r²SCAN+rVV10 predicts that RhS<sub>2</sub>Br<sub>12</sub> (space group R-3m) has a hyperbolic spectral bandwidth Δ(ħω) of 0.00 eV and an average imaginary part of the interband relative permittivity (800–2500 nm) of 2.1. r2SCAN meta-GGA gives Ca2Cu4In3 (space group Cmce) an interband ε<sub>2</sub> at 0.5 eV of 98, an interband ε<sub>2</sub> at 0.75 eV of 55, an interband ε<sub>2</sub> at 1 eV of 41, an interband ε<sub>2</sub> at 1.25 eV of 29, an interband ε<sub>2</sub> at 1.5 eV of 23 and an interband ε<sub>2</sub> at 2 eV of 12.